Calculated properties

[r²SCAN+rVV10] TiN/Al0.67Sc0.33N/TiN stack in short circuit ((0001)-oriented wurtzite film, Ti-terminated (111) electrodes), 8 cation planes thick, ordered alloy with zigzag chains of the rarer cation, rock-salt TiN strained to fit the film, abrupt single-domain model, with 1/3 N removed and 1/3 O added for each outermost cation at its top interface, polarized toward the top interface, planes counted from the interface that the polarization points away from (remark: not checked against measurements; the electrode is strained by up to 5.6%): mean cation Bader charge in cation plane 1 = 2.14 e, mean cation Bader charge in cation plane 2 = 2.23 e, mean cation Bader charge in cation plane 3 = 2.23 e, mean cation Bader charge in cation plane 4 = 2.23 e, mean cation Bader charge in cation plane 5 = 2.23 e, mean cation Bader charge in cation plane 6 = 2.22 e
[r²SCAN+rVV10] MFM capacitor at V = 0 (film: Pca21 Hf0.5Zr0.5O2 (001), both electrodes: RuO2 (100) with O termination), 8 cation planes thick, ordered alloy, rutile RuO2 strained to fit the film, abrupt single-domain model, polarization counted from cubic fluorite, with 1 O removed for each outermost cation at its top interface, polarized toward the top interface, planes counted from the interface that the polarization points away from (remark: not checked against measurements; an electrode reconstructed): mean cation Bader charge in cation plane 1 = 2.66 e, mean cation Bader charge in cation plane 2 = 2.67 e, mean cation Bader charge in cation plane 3 = 2.67 e, mean cation Bader charge in cation plane 4 = 2.67 e, mean cation Bader charge in cation plane 5 = 2.67 e, mean cation Bader charge in cation plane 6 = 2.67 e
[r²SCAN+rVV10] wurtzite Al0.67Sc0.33N(0001) capacitor with Ru(0001) electrodes under short-circuit boundary conditions, 8 cation planes thick, ordered alloy with zigzag chains of the rarer cation, hcp Ru strained to fit the film, abrupt single-domain model, with 1 N added for each outermost cation at its top interface, polarized away from the top interface, planes counted from the interface that the polarization points away from (remark: not checked against measurements): mean cation Bader charge in cation plane 1 = 2.23 e, mean cation Bader charge in cation plane 2 = 2.23 e, mean cation Bader charge in cation plane 3 = 2.23 e, mean cation Bader charge in cation plane 4 = 2.23 e, mean cation Bader charge in cation plane 5 = 2.23 e, mean cation Bader charge in cation plane 6 = 2.23 e
[r²SCAN+rVV10] a shorted capacitor of tetragonal (P4mm) BaTiO3 (001) on SrO-ended SrRuO3(001) and under Ir(001), 17 cation planes thick, ending in TiO2, cubic perovskite SrRuO3 and fcc Ir strained to fit the film, abrupt single-domain model, polarized away from the top interface, planes counted from the interface that the polarization points away from (remark: not checked against measurements): mean cation Bader charge in cation plane 1 = 2.13 e, mean cation Bader charge in cation plane 2 = 1.57 e, mean cation Bader charge in cation plane 3 = 2.29 e, mean cation Bader charge in cation plane 4 = 1.56 e, mean cation Bader charge in cation plane 5 = 2.29 e, mean cation Bader charge in cation plane 6 = 1.56 e